{"compound": "BaPbO3", "space_group": "Imma", "system": "+2.4% biaxial strain in the (001) plane, other dimensions held", "method": "HSE06@PBE", "remark": "doubtful: the step to a band edge, which was taken from another method's bands, may not hold here", "calculated energy band gap [eV]": 0.33}
{"compound": "tetragonal GeO2", "space_group": "I4_1/amd", "system": "on the lattice of TiO2", "method": "PBE0", "calculated energy band gap [eV]": 3.97, "observed": "unstrained GeO2 (rutile, P42/mnm): band gap = 4.68 eV"}
{"compound": "monoclinic Sn2GeSiO8", "space_group": "Pm", "system": "+0.75% biaxial strain in the (001) plane", "method": "HSE06@PBE", "calculated energy band gap [eV]": 3.26}
{"compound": "rhombohedral Sn4Si", "space_group": "R-3m", "method": "DFT-HSE06", "calculated energy band gap [eV]": 0.00}
{"compound": "trigonal InGa2Bi3", "space_group": "P3m1", "system": "+0.8% biaxial strain in the (0001) plane", "method": "DFT-PBE", "calculated energy band gap [eV]": 0.00}
{"compound": "rhombohedral Au6GaAlF12", "space_group": "R-3m", "system": "at 20 GPa", "method": "HSE06@PBE", "calculated energy band gap [eV]": 1.43}
{"compound": "trigonal SnSi5Ge6", "space_group": "P3m1", "method": "GFN1-xTB (tight binding)", "remark": "doubtful: so small a gap may close between the k-points", "calculated energy band gap [eV]": 0.05}
{"compound": "Pb2HfTiO6", "space_group": "Fm-3m", "system": "+2.25% biaxial strain in the (001) plane", "method": "GW (G0W0@PBE)", "calculated energy band gap [eV]": 2.48}
{"compound": "trigonal GeSi7", "space_group": "P3m1", "method": "DFT-HSE06", "calculated energy band gap [eV]": 0.93}
{"compound": "trigonal InGa3As2Sb2", "space_group": "P3m1", "system": "+2.4% biaxial strain in the (0001) plane", "method": "HSEsol", "calculated energy band gap [eV]": 0.00}
{"compound": "rhombohedral In2GaAlSe6", "space_group": "R3", "method": "PBE+D3(BJ)", "calculated energy band gap [eV]": 0.00}
{"compound": "Ni2MnGa", "space_group": "Fm-3m", "system": "-0.75% uniaxial strain along [111]", "method": "DFT-PBE", "calculated energy band gap [eV]": 0.00, "observed": "unstrained Ni2MnGa (phase not stated): band gap = 0 eV (metallic, no gap)"}
{"compound": "Fe4Ir2PtNi", "space_group": "C2/m", "method": "DFT-PBEsol", "calculated energy band gap [eV]": 0.00}
{"compound": "Si2AsP", "system": "2D sheet, +1% biaxial strain in its plane", "method": "revTPSS", "calculated energy band gap [eV]": 1.78}
{"compound": "rhombohedral Ge3Si3N8", "space_group": "R-3m", "system": "+1% biaxial strain in the (0001) plane", "method": "PBE+D3(BJ)", "calculated energy band gap [eV]": 2.54}
{"compound": "hexagonal TiGe", "space_group": "P6_3/mmc", "system": "started as NiAs type", "method": "DFT-r2SCAN", "calculated energy band gap [eV]": 0.00}
{"compound": "hexagonal TiNbS4", "space_group": "P-6m2", "method": "rev-vdW-DF2", "calculated energy band gap [eV]": 0.00}
{"compound": "orthorhombic WMo3S8", "space_group": "Pmm2", "system": "-2% biaxial strain in the (010) plane", "method": "GFN1-xTB (tight binding)", "remark": "doubtful: it relaxed to a cell whose proportions differ from the given one's by over 8%", "calculated energy band gap [eV]": 1.41}
{"compound": "CaF2", "space_group": "Pmc21", "system": "+2.25% shear strain between [100] and [010]", "method": "GW (G0W0@PBE)", "calculated energy band gap [eV]": 10.01, "observed": "unstrained CaF2 (Fm-3m): band gap = 12.0 eV (approximate value)"}
{"compound": "CrO3", "space_group": "Ama2", "method": "DFT-r2SCAN", "calculated energy band gap [eV]": 2.27, "observed": "optical gap = 2.0 eV"}
{"compound": "monoclinic In3Al2Sb5", "space_group": "C2", "method": "HSE06@PBE", "calculated energy band gap [eV]": 0.91}
{"compound": "B2 RbI", "system": "-2% biaxial strain in the (001) plane", "method": "DFT-PBE", "calculated energy band gap [eV]": 3.40, "observed": "unstrained RbI (Fm-3m): band gap = 6.37 eV"}
{"compound": "orthorhombic HfZr3O8", "space_group": "Amm2", "system": "-1.5% biaxial strain in the (010) plane", "method": "DFT-PBEsol", "calculated energy band gap [eV]": 3.97}
{"compound": "monoclinic MgZnCl4", "space_group": "C2/m", "system": "+0.8% biaxial strain in the (100) plane", "method": "PBE+D3(BJ)", "calculated energy band gap [eV]": 4.34}
{"compound": "cubic NaLaZr2O6", "space_group": "Fm-3m", "method": "PBE0@PBE", "calculated energy band gap [eV]": 5.46}
{"compound": "orthorhombic TiVP2", "space_group": "Imm2", "method": "DFT-PBE", "calculated energy band gap [eV]": 0.00}
{"compound": "trigonal Al4Se3S", "space_group": "P3m1", "system": "-0.5% uniaxial strain along [11-20]", "method": "DFT-HSE06", "calculated energy band gap [eV]": 1.78}
{"compound": "orthorhombic YScGaN3", "space_group": "Imm2", "system": "on the lattice of YScAlN3", "method": "SCAN", "calculated energy band gap [eV]": 1.30}
{"compound": "orthorhombic TiVGe2", "space_group": "Cmmm", "system": "on the lattice of TiNbGe2", "method": "DFT-PBEsol", "calculated energy band gap [eV]": 0.00}
{"compound": "hexagonal CsO", "space_group": "P-62m", "method": "HSE06@PBE", "calculated energy band gap [eV]": 3.61}
{"compound": "hexagonal-diamond Ge", "space_group": "P6_3/mmc", "system": "+1% uniaxial strain along [11-20]", "method": "GFN1-xTB (tight binding)", "calculated energy band gap [eV]": 0.00}
{"compound": "GdCo3B2", "space_group": "P6/mmm", "system": "+1.5% uniaxial strain along [0001]", "method": "DFT-PBEsol", "calculated energy band gap [eV]": 0.00}